According to HSE06//r²SCAN+rVV10, the hexagonal La2O3(0001) surface, bare to begin with, after 1.7 O per nm² were each replaced by 2 F (1.20 nm² surface cell) has an E_HOMO of the slab's top half (vs. vacuum level) of -6.55 eV and a lowest unoccupied eigenvalue of the upper half of the slab, aligned to the vacuum level of -1.17 eV.

According to PBEsol ΔSCF on r²SCAN+rVV10 geometries, a surface Ta atom (bonded to 5 N, and to Ge of the adsorbate; 0.6 Å below the adsorbate-free surface's top heavy atom) beside reacted GeCl4 (split into Cl2Ge (on Ta) and 2 × Cl (on Ta)) on adsorbate-free cubic-phase TaN(100) with structural distortion (surface coverage 0.65 nm⁻²) (remark: its lab check passed, but had no case like this; the thin slab distorts; the surface is metastable, as it has a lower form; the slab is probably too thin, so it may be 0.4 eV off; other products may be lower) has a Ta 4f7/2 chemical shift referenced to the substrate's own Ta 4f7/2 line of -0.59 eV.

At the r²SCAN on PBEsol geometries level, substitutional Ru (Ta site) at the mixed-character 1/2⟨111⟩ dislocation with 71° between line and Burgers vector in tantalum metal (Ta) in Im-3m, cubic (dislocation with b = 1/2⟨111⟩ lying along ⟨111⟩ in the (110) slip plane, defect–image distance 8.5 Å along the line) (remark: this method missed its lab check) shows a defect–dislocation binding energy, positive for attraction of 0.32 eV.

At the DFT-r2SCAN level, an O atom (neighbours Zn at 1.92 Å (which has 5 O), In at 2.12 Å (5 O), Zn at 2.13 Å (4 O), In at 2.17 Å (6 O); 2.51 Å from the defect) at interstitial H (charge -1; as H on metal; nearest metals Zn at 1.7 Å, In at 1.9 Å, In at 2.7 Å, In at 3.3 Å and Ga at 3.3 Å) in a-InGaZnO (In:Ga:Zn = 5:1:3) (remark: such values missed their lab check; a learned potential made the glass; usually not the lowest form at this charge) shows a ¹⁷O quadrupolar coupling constant C_Q of 2.63 MHz and an asymmetry parameter of the nuclear quadrupole interaction of 0.29.

According to rev-vdW-DF2//r²SCAN+rVV10, the removal of one surface atom as SiF4(g) on α-quartz SiO2(0001), F coverage 9.7 nm⁻², following replacement of 0.7 O nm⁻² with 2 F per replaced O (1.44 nm² surface cell) (remark: not checked against measurements; an upper bound) has an E_rem, lowest value among the sites found, any ligands sourced from the surface of 2.48 eV.

At the PW6B95-D3(BJ)//ωB97X-D3(BJ) level, RhCp(CO)2 + PH3 → Rh(PH2)(CO)2 + CpH (gas phase) (remark: the same calculation in ωB97M-V missed its lab check on transition metals' reaction enthalpies) shows a molar reaction enthalpy Δ_rH at T = 298 K of 139.3 kJ mol⁻¹.

According to HSE06 on r²SCAN geometries, an O atom (bonded to 2 Ga and 1 Zn; 2.77 Å from the defect) at an O vacancy with one H 3.8 Å away (charge -1; as H on metal; the missing O was bonded to 1 In, 1 Ga and 2 Zn; the metals nearest to the vacant site are Zn at 1.6 Å, In at 1.6 Å, Zn at 2.1 Å, Zn at 2.4 Å and Ga at 2.9 Å) in a-InGaZnO (In:Ga:Zn = 1:1:4) (remark: such values missed their lab check; a learned potential made the glass; it may ionize in a larger cell; metals trap two of the electrons, and in HSE06 such forms are almost never as stable as charge +1) has a ¹⁷O quadrupolar coupling constant C_Q of 5.07 MHz.

At the DD-RSH-CAM level, rhodium incorporated on the molybdenum sublattice (RhMo) in 2H-molybdenum diselenide in P63/mmc, hexagonal (remark: less sure for a partly filled d or f shell) shows an ε(+/0) − E_v of 0.36 eV, a donor ionization energy (+/0) of 1.03 eV, an acceptor ionization energy (0/-) of 0.91 eV and an E_c − ε(0/-) of 0.48 eV.

According to DFT-r2SCAN, substitutional Cu on Sc sites at the Al3Sc(111)/TaN(0001) interface (WC-type TaN, N-terminated) (0.87 nm² of interface per solute atom, surface cell ratio 1:4, relative rotation 0°, residual TaN strain -1.6% / -1.6%) (remark: not checked against measurements; an idealized interface, with no sites tried inside the TaN; the conductor would break within itself first; the fracture surfaces are metastable) has a free-surface segregation energy from a substitutional site in bulk Al3Sc (negative if bound), solute on the Al3Sc fracture surface of -0.56 eV.

At the r²SCAN+rVV10//rev-vdW-DF2 level, atomic hydrogen on the aluminum/scandium-terminated (111) face of Al3Sc precovered with scandium at 6.9 atoms/nm² (surface cell area 1.16 nm²) (remark: the same calculation in rev-vdW-DF2 missed its lab check on clean surfaces; the program warned about an electronic state) shows a formation energy with H2(g) as the reference state of -1.26 eV and a change in adsorption energy relative to the clean surface (positive = weaker binding) of -0.76 eV.

According to DFT-r2SCAN, an extra In atom in amorphous W39Si23N38 (relaxed from the largest voids, mean over sites) (remark: this method missed its lab check; a learned potential made the glass; other atoms move most in some hops; single hops understate the barrier to diffusion) has a minimum single-hop barrier of 2.59 eV and a solution energy at the easiest hop's saddle against bulk In of 3.36 eV.

According to DFT-HSE06, Al on Mg's site next to B on Mg's site in MgO in Fm-3m (charge +1, spin 1/2, about Cs symmetry, nucleus: Al with 6 O at 1.91 to 2.07 Å, part of the defect, 3.5 Å from the atom with the most spin) (remark: the isotropic part lacks core polarization) has a principal ²⁷Al hyperfine coupling of smallest magnitude of 0.01 MHz, an intermediate-magnitude principal value of the ²⁷Al hyperfine tensor of -1.49 MHz and a ²⁷Al principal hyperfine constant A_ii (largest in magnitude) of -1.60 MHz.

At the HSE06 on r²SCAN geometries level, Sn-doped AlAs (F-43m, 6.25% of Al sites substituted, 1.4×10²¹ cm⁻³) (neutral dopants in a periodic supercell, undoped r2SCAN lattice parameters, without SOC) (remark: not checked against measurements) shows an E_F relative to the CB edge (undoped host, equal number of excess electrons, jellium countercharge) of 0.514 eV.

At the r²SCAN+rVV10//rev-vdW-DF2 level, solid Sn(C7H11N2)2 (C7H11N2 has SMILES CN(C)Cc1ccc[n-]1) (molecular solid, P21/c, 4 f.u. per primitive cell) (remark: the same calculation in rev-vdW-DF2 missed its lab check on differences between like compounds; melting and decomposition are ignored) shows a log10 vapour pressure (Pa) at 25 °C of -6.4, a log10 vapour pressure (Pa) at 125 °C of -0.7, a log10 vapour pressure (Pa) at 175 °C of 1.2, a log10 vapour pressure (Pa) at 225 °C of 2.7 and a sublimation temperature at 1 Torr vapor pressure of 477 K.

According to r²SCAN+rVV10, the etch step (*Si)GeBr3 + H(g) → *Si• + GeHBr3(g) (H• breaking the last Ge-Si back bond, from the Ge side) on Si(111) covered by 1 ML H (one per top Si atom) (1.15 nm² surface cell) has a zero-point correction to the activation barrier from the adsorbed state of 0.02 eV and a ZPE correction to the transition-state energy (vs. separated reactants) of 0.05 eV.

According to DFT-r2SCAN, palladium at an interstitial site (Pd_i) in rhombohedral perovskite LAO (remark: the spin is unsure; a lower state may be missing) has a N_unpaired (q = +2) of 0.0, a N_unpaired (q = +1) of 1, a N_unpaired (q = 0) of 0.0 and a μ_Pd in the PAW sphere at defect charge state q = +1 of 0.59 μB.

According to HISS, Ga on Al's site next to a vacancy of O in α-Al2O3 in R-3c (net spin 0 μB at charge +2 and 1 μB at charge +1, in a metastable form at charge +2) (remark: one charge is never the lowest (negative U); this method missed its lab check) has an ε(2+/+) − E_v of 3.90 eV and an E_c − ε(2+/+) of 5.55 eV.

At the rev-vdW-DF2 level, CH2CO(a) → CH2(a) + CO(a), RuAl(110), Al/Ru termination (remark: this method missed its lab check; the saddle is mainly another motion than the bond's breaking) shows a barrier height from the adsorbed reactant to the transition state of 0.64 eV and a saddle-point energy with respect to the gaseous reactant of -1.49 eV.

At the HSE06 on r²SCAN geometries level, a Ga atom (bonded to 5 O; 2.51 Å from the defect) at interstitial H (charge -1; as a hydroxyl; nearest metals Zn at 2.5 Å, Ga at 2.5 Å, Zn at 2.6 Å, Ga at 2.8 Å and Ga at 3.0 Å) in Ga-Zn-O in the amorphous phase (Ga:Zn at. ratio 5:1) (remark: such values missed their lab check; a learned potential made the glass; metals trap two of the electrons) shows a ⁷¹Ga quadrupolar coupling constant C_Q of 25.1 MHz.

According to HSE06 on r²SCAN geometries, an In atom (bonded to 6 O at 2.12 to 2.36 Å) in a-InGaZnO (In:Ga:Zn = 1:1:2) (defect-free, melt-quenched sample 8) (remark: such values missed their lab check, which had only other elements; a learned potential made the glass; the sign means little, as η is near 1) has a QCC C_Q for In-115 of -168 MHz.

According to DD-PBE0, O interstitial in an amorphous In-Ga mixed oxide (In:Ga = 1:1 by moles of metal) (site whose q = 0 optimized structure is a peroxide, cation distances 1.94 Å (Ga) and 2.27 Å (In) for one O, 1.89 and 2.07 Å (both Ga) for the other) (remark: a learned potential made the glass; not checked against measurements, and a related check on crystals missed; one site in one model) has an E_c − ε(0/2-) of 1.02 eV and an ε(0/2-) − E_v of 2.55 eV.

According to DFT-HSE06, a carbon-on-silicon antisite paired with a silicon monovacancy (CSi–VSi) in 4H-silicon carbide (both defect sites at hexagonal (h) Si positions, net magnetization 1 μB in charge state +1 and 0 μB in charge state 0) (remark: the same atoms are lower as another defect; may be a broken-symmetry spin state; the spin is unsure; such values missed their lab check) has a Franck–Condon relaxation energy in charge state +1 after a vertical transition from charge state 0 of 0.44 eV, a Huang–Rhys factor for lattice relaxation after the charge-state change 0 → +1, evaluated in charge state +1 of 14, an energy of the effective phonon mode at charge +1, 1D configuration coordinate for the +1/0 transition of 27 meV, a Franck–Condon relaxation energy in charge state 0 after a vertical transition from charge state +1 of 0.97 eV, a Huang–Rhys factor for lattice relaxation after the charge-state change +1 → 0, evaluated in charge state 0 of 15 and an energy of the effective phonon mode at charge 0, 1D configuration coordinate for the +1/0 transition of 63 meV.

According to CCSD(T)//ωB97X-D3(BJ), gaseous TaF5(PH3) (name: pentafluoro(phosphine)tantalum) (remark: not checked against measurements) has a vertical IP of 12.09 eV, an adiabatic ionization energy (AIE) with the cation as a loose complex of fragments of 9.88 eV, an electron affinity (vertical) of 0.03 eV, an adiabatic electron affinity (AEA) of 0.82 eV and a vertical detachment energy (VDE) of the anion of 1.64 eV.

At the DFT-PBEsol level, the band of the skeletal bend at O bonded to Al, C and Ru (mixed with the rock of CH3 bonded to C; the higher in wavenumber of 2 such; one mode per cell) at the reacting site after the step AlMe2(OiPr) → AlMe(OiPr)* + Me* on bare Ru(0001) surface (cell area 1.0 nm²) (remark: such values missed their lab check in r2SCAN+rVV10; the product may have lower forms) shows a ν̃_harm of 528 cm^-1.